DFT results

compound & space group & system & method & result \\
\hline
Ca2H3Br & P-3m1 & uniaxial strain ε = +0.8% along [0001] & HSE06 & theoretical band gap 2.53 eV \\
B2 IrAl & Pm-3m & uniaxial strain ε = +1% along [110] & PET-MAD-S 1.6 (machine-learned potential) & volume 13.5 Å³/atom \\
rubidium silver fluoride RbAg3F6 & Cmmm & - & PET-MAD-S 1.6 (machine-learned potential) & lowest optical phonon at the zone centre (negative if imaginary) -139.5 cm⁻¹ \\
Si3Se4 & C2/m & - & r2SCAN & volume 21.1 Å³/atom \\
Al7P4Sb3 & R3m & - & r2SCAN & hole mass (harmonic mean over directions) 0.306 m_e \\
intermetallic TiMo5Al2 & P-4m2 & - & SCAN & density of states within about 0.2 eV of the Fermi level 0.512 states/eV per atom \\
pyrite-type SiN2 & - & -1.2% (001) biaxial strain & HSE06 & mean electron effective mass 0.63 m_e \\
vacancy-ordered double perovskite cesium platinum iodide & - & +1.5% biaxial strain parallel to (111), zero out-of-plane strain & PBEsol & energy relative to the unstrained cell 1.330 meV/atom; mean in-plane stress, positive in tension 0.350 GPa \\
niobium vanadium germanide NbV2Ge6 & C222 & - & PBEsol & volume 14.9 Å³/atom \\
SeOH2 & Pca21 & at a pressure of 1.5 GPa & HSE06+D3 & mean electron effective mass 0.44 m_e \\
hafnium tantalum carbide Hf3TaC4 & Pm-3m & - & LDA & density of states within about 0.2 eV of the Fermi level 0.182 states/eV per atom; shear modulus (Hill average) 213.6 GPa; Young's modulus (Hill average) 515.1 GPa; elastic constant C11 624.6 GPa; elastic constant C12 125.3 GPa; elastic constant C44 192.5 GPa \\
intermetallic Mg3Pt3Zn2 & Immm & - & LDA & theoretical band gap 0.00 eV \\
chromium silver selenide Cr2AgSe4 & Fd-3m & UUDD spin arrangement & AM05 & net magnetic moment 0.00 μB/atom \\
intermetallic Co4PdMn & Cm & - & MACE-MPA-0 (machine-learned potential) & lowest optical phonon at the zone centre (negative if imaginary) 101.9 cm⁻¹ \\
intermetallic Mn3PtPdNi7 & Pmmm & at a pressure of 6 GPa & PBEsol & volume 11.3 Å³/atom \\
C12H28NiP2Se4 & P21/c & at 4.5 GPa & HSE06 & theoretical smallest direct gap 3.025 eV \\